DFT results

the reaction HCOOH* → HCOO* + H* on Mo(321) precovered with 5.4 I per nm², 1.11 nm² cell by rev-vdW-DF2 (remark: this method missed its lab check on clean surfaces' barriers) -> transition-state destabilization relative to the clean surface, both energies referenced to the gas (positive = less stable) 0.95 eV
reaction of adsorbed RhCl(PF3)2 with adsorbed B to give adsorbed Rh(PF3)2 and adsorbed BCl on Rh(111) pre-covered with 23.5 B atoms per nm², surface cell area 1.57 nm² by r²SCAN+rVV10//rev-vdW-DF2 (remark: the same calculation in rev-vdW-DF2 missed its lab check on clean surfaces' barriers; the layer has a lower arrangement that the search missed; the barrier may be far too high, as the path may not begin at the reactant's lowest pose; the surface itself rearranges; the layer rearranges into a higher form than its reference, and a lower one may exist; the search may have missed a lower arrangement of the layer; the slab's lower magnetic state isn't used; the clean surface's value is doubtful; the clean surface's cell may differ in width) -> transition-state destabilization relative to the clean surface, both energies referenced to the gas (positive = less stable) 0.14 eV
cleavage of SiHCl3* into SiHCl2* and Cl* on CsCl-structured RuSi(110) with Ru/Si termination and 12.3 preadsorbed O per nm², surface cell area 0.97 nm² by r²SCAN+rVV10//rev-vdW-DF2 (remark: the same calculation in rev-vdW-DF2 missed its lab check on clean surfaces' barriers; the layer has a lower arrangement that the search missed; the barrier may be too high, as the path starts above the reactants' lowest state; the surface itself rearranges; counts from the reactant's rearranged layer; the top may be too high, as its layer is in a higher form than the reactant's; the search may have missed a lower arrangement of the layer; may include a further rebuilding of the surface; the clean surface's value is doubtful; it binds differently on the clean surface) -> transition-state destabilization relative to the clean surface, both energies referenced to the gas (positive = less stable) 2.49 eV
reaction AlH3(N(CH3)3)* → AlH3* + N(CH3)3* on Al/Ni-terminated NiAl(110) precovered with 2.1 PF3 per nm², surface cell area 0.94 nm² by rev-vdW-DF2 (remark: this method missed its lab check on clean surfaces' barriers; only an estimate, as no saddle converged; the clean surface's value is doubtful) -> transition-state destabilization relative to the clean surface, both energies referenced to the gas (positive = less stable) -0.12 eV
reaction Ni(tmeda)Cl2* → Ni(CH3N(CH2)CH2CH2N(CH3)CH3)Cl2* + H* on Ni/Si-terminated NiSi(111) precovered with 2.6 N(CH3)2 per nm², 1.54 nm² cell, tmeda: tetramethylethylenediamine by r²SCAN+rVV10//rev-vdW-DF2 (remark: the same calculation in rev-vdW-DF2 missed its lab check on clean surfaces' barriers; the barrier may be too low, as DFT didn't follow the whole path; may be bound too weakly, as this method favours another spin; it binds differently on the clean surface) -> transition-state destabilization relative to the clean surface, both energies referenced to the gas (positive = less stable) 1.08 eV
AlCl3(ads) → AlCl2(ads) + Cl(ads) over Cl-precovered (7.8 per nm²) Al/Ir-terminated IrAl(110), surface cell area 1.02 nm² by r²SCAN+rVV10//rev-vdW-DF2 (remark: the same calculation in rev-vdW-DF2 missed its lab check on clean surfaces' barriers; the layer rearranges into a higher form than its reference, and a lower one may exist; only an estimate, as no saddle converged; the clean surface's value is doubtful) -> transition-state destabilization relative to the clean surface, both energies referenced to the gas (positive = less stable) 3.08 eV
reaction AlCl3* → AlCl2* + Cl* on Al-terminated θ-CuAl2(001) precovered with 3.8 (Cp) per nm², surface cell area 1.83 nm² by r²SCAN+rVV10//rev-vdW-DF2 (remark: the same calculation in rev-vdW-DF2 missed its lab check on clean surfaces' barriers; the surface itself rearranges; the layer rearranges into a higher form than its reference, and a lower one may exist; the search may have missed a lower arrangement of the layer; only an estimate, as no saddle converged; it binds differently on the clean surface; the clean surface's cell may differ in width) -> transition-state destabilization relative to the clean surface, both energies referenced to the gas (positive = less stable) 1.56 eV
(CH3)3CNH2* dissociation to CH3C(CH2)(CH3)NH2* and H* on Ru(0001) with 1.9 preadsorbed methylcyclopentadienyl groups per nm², surface cell area 1.59 nm² by rev-vdW-DF2 (remark: this method missed its lab check on clean surfaces' barriers; the clean surface's cell may differ in width) -> transition-state destabilization relative to the clean surface, both energies referenced to the gas (positive = less stable) 0.46 eV
reaction Co(Me-amd)2* → Co(CH3NC(CH3)NCH2)(Me-amd)* + H* on Co/Si-terminated CoSi(100) precovered with 2.6 N(CH3)2 per nm², 1.56 nm² cell, Me-amd: N,N'-dimethylacetamidinate by RPBE//rev-vdW-DF2 (remark: the clean surface was searched harder than the layer; it binds differently on the clean surface) -> transition-state destabilization relative to the clean surface, both energies referenced to the gas (positive = less stable) 3.51 eV
SiH3N(CH3)2* → N(CH3)2* + SiH3* on C54-TiSi2(111) (Si-terminated) with 4.4 CH3CH(CH3)O/nm² preadsorbed, surface cell area 1.36 nm² by RPBE//rev-vdW-DF2 (remark: the layer has a lower arrangement that the search missed; the surface itself rearranges; counts from the reactant's rearranged layer; the top may be too high, as its layer is in a higher form than the reactant's; the search may have missed a lower arrangement of the layer; it binds differently on the clean surface; the clean surface's value is doubtful) -> transition-state destabilization relative to the clean surface, both energies referenced to the gas (positive = less stable) 3.96 eV
reaction RhCl(CO)2* → RhCl(CO)* + CO* on Si-terminated MnP-type RhSi(011) (axes b < a < c) precovered with 20.2 Rh per nm², surface cell area 1.58 nm² by r²SCAN+rVV10//rev-vdW-DF2 (remark: the same calculation in rev-vdW-DF2 missed its lab check on clean surfaces' barriers; the surface itself rearranges; the clean surface's value is doubtful) -> transition-state destabilization relative to the clean surface, both energies referenced to the gas (positive = less stable) -1.91 eV
CH3CH(CH3)OH* → CH3CH(CH3)O* + H* on EtCp-precovered Ir(111) (1.9 EtCp/nm²), surface cell area 1.61 nm² by rev-vdW-DF2 (remark: this method missed its lab check on clean surfaces' barriers; it binds differently on the clean surface; the clean surface's cell may differ in width) -> transition-state destabilization relative to the clean surface, both energies referenced to the gas (positive = less stable) -0.02 eV
the reaction RhCl3* → RhCl2* + Cl* on Al/Rh-terminated RhAl(110) precovered with 5.9 Cl per nm², 1.01 nm² cell by rev-vdW-DF2 (remark: this method missed its lab check on clean surfaces' barriers; the saddle has no imaginary mode on a rigid slab) -> transition-state destabilization relative to the clean surface, both energies referenced to the gas (positive = less stable) 1.43 eV
reaction H2* → 2 H* on Si-terminated TaSi2(10-12) precovered with 15.7 H per nm², surface cell area 1.53 nm² by rev-vdW-DF2 (remark: this method missed its lab check on clean surfaces' barriers; the layer has a lower arrangement that the search missed; the surface itself rearranges; counts from the reactant's rearranged layer; the search may have missed a lower arrangement of the layer; DFT didn't follow the whole path; the clean surface's value is doubtful) -> transition-state destabilization relative to the clean surface, both energies referenced to the gas (positive = less stable) 0.45 eV
the reaction SiH4* → SiH3* + H* on Si-terminated PtSi(011) (axes b < a < c) precovered with 5.7 F per nm², 1.58 nm² cell by rev-vdW-DF2 (remark: this method missed its lab check on clean surfaces' barriers; the layer has a lower arrangement that the search missed; the surface itself rearranges; counts from the reactant's rearranged layer; it binds differently on the clean surface) -> transition-state destabilization relative to the clean surface, both energies referenced to the gas (positive = less stable) 0.07 eV
the reaction ScCp2Cl* → ScCp2* + Cl* on Al/Sc-terminated Al3Sc(111) precovered with 6.9 Cl per nm², 2.03 nm² cell by optB88-vdW//rev-vdW-DF2 (remark: the same calculation in rev-vdW-DF2 missed its lab check on clean surfaces' barriers; the barrier may be too high, as the path starts above the reactants' lowest state) -> transition-state destabilization relative to the clean surface, both energies referenced to the gas (positive = less stable) 0.80 eV